First-principles data

1. NiCo3S4 (space group P-3m1): r²SCAN+rVV10 largest atomic moment 1.92 μB